| formula | symmetry | case | method | result | lab value |
|---|---|---|---|---|---|
| Mg3CdO4 | P4/mmm | Fe_Mg (site 2 of 2), under -2% of biaxial strain in the (001) plane, 1 in 12 | DFT-PBEsol | net spin magnetization integrated over the cell 4.011 Bohr magnetons; maximum spin magnetic moment on a single atom 3.527 Bohr magnetons | - |
| Cs2Au2Br3Cl3 | Fmm2 | (110) surface plane, 12.0 Å film | PET-OMAD-S (machine-learned potential) | surface energy per unit area 0.08 J/m^2 | - |
| LiBeAs | P4/nmm | (100) surface plane, 11.3 Å film | DFT-PBEsol | electron affinity χ 3.05 eV | - |
| Sn3SiS8 | C2/m | ultrathin sheet, 2 layers | rVV10 | calculated Eg 1.16 eV | - |
| Si3C2Ge | I-4m2 | - | DFT-r2SCAN | average DOS within approximately ±0.4 eV of the Fermi level 0.163 states/eV per atom | - |
| NbMoReS6 | - | neutral Va_S (next to 2 Mo and 1 Nb) in a sheet, 27-atom cell | DFT-r2SCAN | electron affinity χ 4.88 eV | - |
| Ga3As2N | Cmc21 | - | PET-MAD-S 1.6 (machine-learned potential) | mixing energy relative to GaN and GaAs in the P63mc structure 149.5 meV atom⁻¹ | - |
| Au2Ag | P-3m1 | - | PBEsol+D3(BJ) | average DOS within approximately ±0.2 eV of the Fermi level 0.265 states/eV per atom; average vF 12.96 10⁵ m/s | - |
| tiemannite (HgSe) | - | (110) surface plane, 4.4 Å film | PBE+D3(BJ) | electron affinity χ 4.28 eV | - |
| BiSbP2O8 | Pm | - | DFT-HSE06 | calculated Eg 4.99 eV | - |
| Au | Fm-3m | (111) surface, 7.2 Å film | WC | calculated Eg 0.00 eV | bulk Au (Fm-3m): band gap 0 eV (a metal, no gap) |
| Sc4Ir7Si6 | Im-3m | - | DFT-r2SCAN | unit-cell parameter a 8.023 angstrom | - |
| K2PtC2 | - | (11-20)-oriented film, about 10 Å thick (on the ordered crystal's own axes), with Rb for the outermost K | DFT-PBEsol | E_vac − E_VBM 2.07 eV | - |
| Hf3Zr3Al2N2 | Amm2 | neutral Hf_Zr (14-fold site), 30-atom cell | DFT-PBE | average DOS within approximately ±0.4 eV of the Fermi level 0.523 states/eV per atom | - |
| TiHfCN | R3m | (11-20) surface, 9.4 Å film | r²SCAN+SOC | electron work function 3.23 eV | - |
| GaAlN2 | P3m1 | (11-20) surface, 7.9 Å film | RPBE | calculated smallest direct gap 2.107 eV | - |